Simulation summary

| Crystal | Space group | Case | Theory | Remark | Surface energy γ [J m-2] |
|---|---|---|---|---|---|
| rock-salt tin telluride | Fm$\bar{3}$m | (001) surface plane, slab thickness = 9.6 Å | PBEsol | doubtful: it includes the strain energy of another functional's geometry | 0.27 |